Computed values

Task: estimate the DFT-r2SCAN result for InZnCuY in No. 216.
Answer: nearest neighbours (Cu–In) 2.90 Å, nearest neighbours (Y–Cu) 2.90 Å and nearest neighbours (Y–Zn) 2.90 Å

Task: estimate the DFT-r2SCAN result for PmSeO3Cl in No. 62.
Answer: electron density of states mass 12 m_e, effective density of conduction states at 300 K 1.1e+21 per cm³, distance to the next conduction band 0.00 eV, hole mass 6.4 m_e, hole density of states mass 9.3 m_e and effective density of valence states at 300 K 7.1e+20 per cm³

Q: What does DFT-HSE06 give for C4H3N3O in Pna21?
A: The calculated least direct gap is 4.43 eV and the calculated band gap with spin-orbit coupling is 4.42 eV.

Task: estimate the r2SCAN shifted to the HSE06 gap result for Cr2CdSeS3 in No. 44.
Answer: calculated onset above band gap 0.47 eV, onset of direct absorption at 10 per μm 2.54 eV, direct absorption at 589 nm 0.60 per μm and efficiency of an ideal solar cell 0.5 μm thick by direct absorption 16.1 %

Q: What does DFT-r2SCAN give for AlGaIr2 in No. 123?
A: The resistivity times mean free path along worst axis is 22.2 ×10⁻¹⁶ Ω m².

Task: estimate the DFT-r2SCAN result for PtLa5 in No. 8.
Answer: energy of formation -0.4 eV per atom

Task: estimate the DFT-r2SCAN result for Fe3Ni2 in P4/mmm.
Answer: mean Bader basin volume (Fe) 11.1 Å³ and mean Bader basin volume (Ni) 11.6 Å³

Q: What does DFT-r2SCAN give for AuPt2Ba4 in No. 122?
A: The states at the Fermi level per eV per atom of its element (Ba 5d) is 0.58, the states at the Fermi level per eV per atom of its element (Pt 5d) is 0.082 and the states at the Fermi level per eV per atom of its element (Au 5d) is 0.023.

Task: estimate the r2SCAN+rVV10 result for Bi2Ca6AsP in No. 14.
Answer: elastic constant (C46) 0.5 GPa

Q: What does r2SCAN+rVV10 give for MnNiZnTe3 in No. 11?
A: The net moment is 0.6 μB per atom.

Q: What does DFT-r2SCAN give for AlZnPdBa in No. 160?
A: The nearest neighbours (Pd–Al) is 2.55 Å, the nearest neighbours (Pd–Zn) is 2.59 Å and the nearest neighbours (Ba–Zn) is 3.39 Å.

Task: estimate the DFT-r2SCAN result for Ti4Zr3 in No. 176.
Answer: states at the Fermi level 0.94 per eV per atom

Task: estimate the r2SCAN+rVV10 result for AgCeTeSe in No. 166.
Answer: electron density of states mass 18 m_e, effective density of conduction states at 300 K 1.9e+21 per cm³, distance to the next conduction band of its spin 0.00 eV, hole mass 14 m_e, hole density of states mass 8.9 m_e and effective density of valence states at 300 K 6.7e+20 per cm³

Task: estimate the DFT-r2SCAN result for SnCu2Hf2 in No. 127.
Answer: interband ε2 (0.5 eV) 61, interband ε2 (0.75 eV) 39, interband ε2 (1 eV) 33, interband ε2 (1.25 eV) 28, interband ε2 (1.5 eV) 25 and interband ε2 (2 eV) 20

Q: What does DFT-HSE06 give for V2Ni3Se8 in No. 55?
A: The calculated band gap is 0.6 eV.

Task: estimate the DFT-r2SCAN result for Mn2WAl in P4/mmm.
Answer: absorption of a small sphere in water (400 to 700 nm) 13 μm²/μm³ and absorption of a small sphere in water (700 to 1350 nm) 3.6 μm²/μm³

Q: What does r2SCAN+rVV10 give for RbAs4O6At in No. 191?
A: The electron density of states mass is 0.44 m_e, the effective density of conduction states at 300 K is 7.2e+18 per cm³, the distance to the next conduction band is 0.13 eV, the hole mass is 0.87 m_e, the hole density of states mass is 2.4 m_e and the effective density of valence states at 300 K is 9.3e+19 per cm³.

Q: What does DFT-r2SCAN give for BiCsTeO6 in No. 149?
A: The hole mass (in the ab plane) is 7.0 m_e and the hole mass (along c) is 12 m_e.

Task: estimate the r2SCAN+rVV10 result for NpPb2Cs3Se6 in No. 12.
Answer: electrons per atom (filled shells, Np 5f) 3.9, band centre from the Fermi level (filled shells, Np 5f) -0.80 eV, electrons per atom (filled shells, Se 4p) 4.7 and band centre from the Fermi level (filled shells, Se 4p) -1.62 eV

Q: What does DFT-r2SCAN give for ZnHf2Sb3 in No. 115?
A: The field gradient Vzz (Hf) is 2.38 ×10²¹ V/m², the field gradient's asymmetry (Hf) is 0.25, the quadrupole coupling size (Hf) is 194 MHz, the highest NQR line (Hf) is 41.2 MHz, the field gradient Vzz (Zn) is -1.03 ×10²¹ V/m² and the field gradient's asymmetry (Zn) is 0.00.

Task: estimate the r2SCAN+rVV10 result for ThSiTe in No. 139.
Answer: electrons per atom (filled shells, Th 6d) 2.8, electrons per atom (filled shells, Th 5f) 0.6, band centre from the Fermi level (filled shells, Th 5f) -1.80 eV, electrons per atom (filled shells, Si 3p) 2.6, band centre from the Fermi level (filled shells, Si 3p) -2.17 eV and electrons per atom (filled shells, Te 5s) 1.6

Task: estimate the DFT-r2SCAN result for Ti2MnPt in Fm-3m.
Answer: reflectance (450 nm) 41 %, reflectance (550 nm) 53 %, reflectance (633 nm) 58 % and reflectance (650 nm) 59 %

Task: estimate the r2SCAN+rVV10 result for Cd3Bi2Br2 in P-1.
Answer: energy above hull 104 meV/atom, cohesive energy 2.07 eV/atom, density 6.85 g/cm³ and formation energy with spin-orbit coupling -0.332 eV/atom

Q: What does DFT-r2SCAN give for Co3U2Si in No. 194?
A: The nearest neighbours (Co–Si) is 2.38 Å and the nearest neighbours (U–U) is 2.61 Å.